{"formula": "InGaZnO4", "sg": "P2/m", "case": "Ga on Zn's site next to a vacancy of In, Ga and Zn ordered in rows, charge -1, spin 1/2, on the In site with 6 O at a mean 2.19 Å, about Cs symmetry, nucleus: Ga with 4 O at 1.81 to 1.90 Å, part of the defect, 5.72 Å from the atom with the most spin", "xc": "DD-PBE0 on HSE06 geometries", "remark": "the isotropic part lacks core polarization", "isotropic hyperfine parameter a(⁶⁹Ga) [MHz]": -0.05, "⁶⁹Ga anisotropic hyperfine parameter b (A∥ = a + 2b) [MHz]": 0.09}
{"formula": "Cu substituting for Al at the asymmetric 31° grain boundary (-5 -3 4)/(-3 2 1) in θ-CuAl2", "case": "antisite coverage 7.25 atoms/nm², most stable arrangement identified", "xc": "RPBE", "remark": "not checked against measurements; may depend on the cell's size", "segregation energy averaged over the antisite atoms (from a substitutional site in bulk CuAl2, negative = favourable) [eV]": -0.56}
{"formula": "hexagonal CW", "sg": "P-6m2, No. 187", "case": "substrate-free layer, 0.73 nm thick, parallel to the (11-20) plane, 5-layer slab", "xc": "PBEsol on rescaled r2SCAN geometries", "remark": "this method missed its lab check on elements' work functions", "workfunction ϕ [eV]": 4.74}
{"formula": "L21 AlCu2Hf", "case": "geometry optimized at the r²SCAN level", "xc": "HSE06 + Boltzmann transport with a constant relaxation time", "remark": "the same calculation in r2SCAN missed its lab check on Hall coefficients for a constant mean free path", "ordinary Hall effect (OHE) coefficient at 295 K (weak field, negative for electrons) [×10⁻¹⁰ m³/C]": -2.07}
{"formula": "fluorinated rutile SnO2(110) slab with 9.3 surface F per nm²", "case": "reaction Sn* + F* + HCl(g) → SnCl* + HF(g) at a top Sn atom (originally bonded to 5 O and 1 F), cell area 1.29 nm²", "xc": "r2SCAN+rVV10", "remark": "not checked against measurements; sensitive to the slab's thickness", "ΔE_uptake of the ligand [eV]": -0.22}
{"formula": "amorphous HfO2 with 6.7 OH per 100 Å² of surface", "case": "reaction SiMe3Cl → SiMe3* + Cl* (SiMe3Cl = chlorotrimethylsilane), 1.19 nm² supercell, gas pressure 10 Pa", "xc": "transition-state theory on rev-vdW-DF2//r2SCAN+rVV10", "remark": "this method missed its lab check on sticking probabilities; a lower path may exist; one patch of a glass that a learned potential made; the product can fall back, so it assumes a further step that takes 1 s; with estimated vibrations", "base-10 logarithm of the per-site net rate in s⁻¹ at 150 °C, assuming no competing reactions": -5.1, "base-10 logarithm of the per-site net rate in s⁻¹ at 250 °C, assuming no competing reactions": -4.3, "base-10 logarithm of the per-site net rate in s⁻¹ at 350 °C, assuming no competing reactions": -4.0, "base-10 logarithm of the per-site net rate in s⁻¹ at 450 °C, assuming no competing reactions": -5.1}
{"formula": "the reaction SiCl3CH3* → CH3* + SiCl3* on Si-terminated MnP-type RhSi(011) (axes b < a < c)", "xc": "harmonic transition-state theory on RPBE//rev-vdW-DF2", "remark": "a structure isn't fully relaxed", "log10(k_rev/s⁻¹) at 300 °C, per site at unit coverages": -5.4, "log₁₀ of the surface reaction probability per collision from the gas phase at 300 °C": -20.2}
{"formula": "Nb on Mo's site in free-standing monolayer 2H-MoTe2", "xc": "HSE06", "remark": "such sites, shapes and spins missed their lab check", "M_tot (spin only, q = +1) [Bohr magnetons]": 0.0, "nearest-neighbour Nb–Te distance in charge state +1 [Å]": 2.72, "Nb Bader charge, charge state +1 [e]": 1.19, "M_tot (spin only, q = 0) [Bohr magnetons]": 1, "nearest-neighbour Nb–Te distance in charge state 0 [Å]": 2.74, "Nb Bader charge, charge state 0 [e]": 1.20}
{"formula": "a-SiO2 slab with a trimethylsilyloxy surface density of 2.1/nm² and a surface OH density of 2.1/nm²", "case": "etch step (*O)3Si(OSi(CH3)3) + HCl(g) → (*O)2SiCl(OSi(CH3)3) + *OH (HCl breaking the Si-O back bond), initial d(Si-O) = 1.59, 1.61, 1.65, 1.65 Å at the reacting Si, 1.65 Å bond broken, cell area 1.45 nm²", "xc": "r2SCAN+rVV10", "remark": "one patch of a glass that a learned potential made; one site of one small amorphous model", "μ_⊥(products adsorbed) − μ_⊥(initial surface) per cell, positive toward the vacuum [e Å]": 0.05}
{"formula": "gas-phase dissociation Si(CF3)3⁺ (rearranged) → Si(CF3)2⁺ (rearranged) + CF3", "xc": "ωB97M-V//ωB97X-D3(BJ)", "remark": "not checked against measurements", "0 K dissociation energy [eV]": 3.88}
{"formula": "gaseous MoCl5(OMe2)", "case": "name: pentachloro(dimethyl ether)molybdenum", "xc": "ωB97X-D3(BJ)", "highest Hirshfeld atomic spin density on any Cl atom": 0.07, "Hirshfeld spin population on the dimethyl ether ligand": 0.01}
{"formula": "tetragonal CuPSiZr", "sg": "P4/nmm, No. 129", "case": "geometry optimized at the r²SCAN level", "xc": "PBEsol + Boltzmann transport with a constant mean free path", "remark": "the same calculation in r2SCAN missed its lab check; so anisotropic that a polycrystal's value can lie far from the mean", "apparent Hall density at T = 295 K based on the magnitude of the average R_H [×10²² cm⁻³]": 0.792, "Hall mobility at 295 K normalized to a 1 nm mean free path [cm²/Vs]": 2.51}
{"formula": "H-adsorbed NiAl(110) (θ = 13.0 H/nm², initially adsorbate-free surface)", "case": "cell area 0.92 nm²", "xc": "r2SCAN+rVV10", "remark": "from a provisional projection", "avg. ICOHP (Ni–Al back bonds, intact), before modification, surface Ni binding 2 added H [eV]": -1.56, "⟨ICOHP⟩ of intact Ni–Al backbonds, after modification, surface Ni with 2 added H [eV]": -1.29}
{"formula": "beta-N4Si3", "sg": "P6_3/m, No. 176", "case": "As substituting for Si (As_Si), charge state -3", "xc": "r2SCAN", "remark": "such values missed their lab check", "initial-state N 1s core-level shift ΔE_B with respect to the perfect crystal for the atom at 3.6 Å from the defect centre [eV]": -1.47}
{"formula": "Cl/Si(001)-(2×1), Cl-covered everywhere but the reaction site", "case": "reaction GeH3C4H9(g) → GeH2C4H9* + H* (dissociative adsorption) at the two atoms of one dimer (bare Si and bare Si), surface supercell of 2.36 nm²", "xc": "r2SCAN+rVV10", "d(Ge–Si) at the TS (bond formed) [Å]": 3.15, "d(H–Si) at the TS (bond formed) [Å]": 1.58, "R(Ge-H) in the transition-state geometry, bond broken [Å]": 1.86, "lower-bound estimate of the transition structure's imaginary frequency [cm⁻¹]": 71}
{"formula": "isolated neutral Cr–Ru atom pair", "case": "lowest electronic state found, unrestricted calculation", "xc": "scalar-relativistic r2SCAN", "expectation value of S² at a separation of 1.2 Å": 2.02, "expectation value of S² at a separation of 1.3 Å": 2.06, "expectation value of S² at a separation of 1.4 Å": 2.21, "expectation value of S² at a separation of 1.5 Å": 2.17, "expectation value of S² at a separation of 1.6 Å": 2.17, "expectation value of S² at a separation of 1.8 Å": 2.33}
{"formula": "zinc-blende SeZn", "sg": "F-43m, No. 216", "case": "Y substituting for Zn (Y_Zn)", "xc": "r2SCAN with HSE06 band edges", "remark": "this method missed its lab check", "max. stable charge state q [e]": 1, "minimum stable charge q_min [e]": 0.00}
{"formula": "ZrSiO4 in the amorphous state", "case": "reaction Zr-O + H2O → Zr-OH + H-O of one molecule with one Zr-O bond, min. found across such bonds", "xc": "r2SCAN on r2SCAN+rVV10 geometries", "remark": "barely checked against measurements; a learned potential made the glass; probably about 0.2 eV too low, to judge by coupled cluster on molecules; the search is unsure in glasses with a metal; the attacked bond doesn't fully break", "energy of the transition state with respect to the separated reactants (free molecule and glass) [eV]": -0.75}
{"formula": "gas-phase reaction Co2Cl4 → 2 CoCl2", "xc": "r2SCAN-D4//PBE0-D3(BJ)", "remark": "not checked against measurements; a ground state's spin is unsure", "dissociation enthalpy ΔH_diss at 298 K [kJ mol⁻¹]": 126.3}
{"formula": "hexagonal NaTl", "sg": "P6_3/mmc, No. 194", "case": "geometry optimized at the r²SCAN level", "xc": "HSE06 + Boltzmann transport with a constant mean free path", "remark": "not checked against measurements", "transverse Lorentz-force magnetoresistance Δρ/ρ (mean over three axes, B × MFP = 100 T nm) [%]": 3.5, "transverse Lorentz-force magnetoresistance Δρ/ρ (mean over three axes, B × MFP = 1000 T nm) [%]": 98, "longitudinal orbital MR ratio [ρ(B) − ρ(0)]/ρ(0) at Bℓ = 100 T nm, three-axis mean [%]": 0.72, "longitudinal orbital MR ratio [ρ(B) − ρ(0)]/ρ(0) at Bℓ = 1000 T nm, three-axis mean [%]": 7.8}
{"formula": "Pca2₁ Hf0.5Zr0.5O2 with 6.25% Mn on cation sites, compensated by vacancies on 3.12% of O sites", "case": "fully relaxed (zero stress), one Hf15Zr15Mn2O62 SQS realization, single ferroelectric domain, Voigt axes 1 ∥ long lattice vector and 3 ∥ P counted from fluorite", "xc": "r2SCAN", "remark": "not checked against measurements", "33 component of the piezoelectric strain tensor d [pm/V]": -1.0, "31 component of the piezoelectric strain tensor d [pm/V]": -3.0, "32 component of the piezoelectric strain tensor d [pm/V]": -2.7, "15 component of the piezoelectric strain tensor d [pm/V]": -2.9, "24 component of the piezoelectric strain tensor d [pm/V]": 7.5, "effective piezoelectric coefficient d33,f of a clamped film along c [pm/V]": -2.72}
{"formula": "near-interface C dangling bond (three C–Si back bonds) in model 2 of polar-face 4H-SiC/SiO2 after H addition", "case": "C-face (000-1) 4H-SiC under study at interface 2 with SiO2, defect depth 0.9 Å in the 4H-SiC", "xc": "HSE06", "remark": "one site in one model", "M_tot (spin) for charge state 0 [Bohr magnetons]": 0.00}
{"formula": "monoclinic (P21/c) HfO2 with Er on 6.25% of the cation sites and compensating vacancies on 1.56% of the O sites", "case": "clamped to the polar phase's (111) plane at +2% biaxial strain, in its own lowest orientation, one quasi-random Hf30Er2O63 cell", "xc": "r2SCAN", "remark": "not checked against measurements", "average clamped static dielectric constant": 18.2, "clamped out-of-plane static dielectric constant, long axis tilted ~55° and 2-fold axis ~55° from the film normal, the normal lying within the obtuse angle": 18.9, "mean high-frequency relative permittivity": 4.61, "lowest principal clamped static permittivity ε^S": 15.3, "intermediate principal static dielectric constant at constant strain": 19.4, "highest principal static relative permittivity at constant strain": 20.0}
{"formula": "polar orthorhombic Hf0.5Zr0.5O2 with C substituting for 3.12% of the cations", "case": "zero external stress, random alloy modelled by one Zr16Hf15CO64 SQS", "xc": "PBEsol", "remark": "not checked against measurements", "arithmetic mean of the Voigt and Reuss bulk moduli [GPa]": 205, "arithmetic mean of the Voigt and Reuss shear moduli [GPa]": 100}